Calculated properties

[r2SCAN] ScNb2B4 (Immm): calculated density = 6.05 g/cc, energy above the convex hull of competing phases = 3 meV per atom, E_coh per atom = 6.82 eV per atom, N(EF) = 0.23 per eV per atom
[r2SCAN+U] CsFeO2 (Immm): theoretical band-gap energy = 2.87 eV
[r2SCAN] BePt(CN)2 (R3m): volume = 10.6 A^3/atom
[r2SCAN+rVV10] dicopper selenide (R-3m): calculated density = 6.94 g/cc, E_coh per atom = 3.75 eV per atom; vs measured: Cu2Se (berzelianite, Fm-3m): density = 6.835 g/cm³ (X-ray); Cu2Se (phase not stated): cohesive energy = 3.34 eV per atom (heats of formation)
[HSE06] LaCrO4Cl (C2/m): theoretical band-gap energy = 2.87 eV
[HSE06] ordered CsBa0.5Sr0.5Cl3 (Fm-3m): theoretical band-gap energy = 6.14 eV
[r2SCAN] Pt3Cu6Zn9P2 (Amm2): modulus of elasticity in shear = 30 GPa, tensile modulus = 84 GPa
[r2SCAN] ScHfCN (R-3m): calculated density = 8.56 g/cc, energy above the convex hull of competing phases = 114 meV per atom, E_coh per atom = 7.22 eV per atom, N(EF) = 0.077 per eV per atom
[r2SCAN] AgCo3CrSe5 (R3m): volume = 21.3 A^3/atom
[r2SCAN] Rb3K7S5 (C2): calculated density = 2.16 g/cc, energy above the convex hull of competing phases = 10 meV per atom, E_coh per atom = 2.77 eV per atom
[r2SCAN+D4] Cu3Si2Te2O13 (P-1): formation energy per atom = -1.44 eV per atom
[r2SCAN+rVV10] CsBr2F (P4/mmm): calculated density = 4.03 g/cc, energy above the convex hull of competing phases = -6 meV per atom, E_coh per atom = 2.67 eV per atom
[r2SCAN] BaLu2NiO5 (Immm): compression modulus = 155 GPa
[r2SCAN] CsK2CoO2 (I4/mmm): maximum local moment m_max = 1.68 Bohr magnetons, magnetisation μ0M = 0.00 T, energy change from FM to the most stable non-FM ordering = -4 meV per magnetic atom
[the Bethe-Salpeter equation (on r2SCAN's bands)] alpha-anhydrous magnesium sulfate: BSE binding energy of the lowest singlet exciton = 1.131 eV, singlet–triplet energy gap ΔEST = 430.4 meV
[r2SCAN] Tl2Bi5O12 (P-1): calculated density = 9.60 g/cc, energy above the convex hull of competing phases = 47 meV per atom, E_coh per atom = 3.64 eV per atom, N(EF) = 0.12 per eV per atom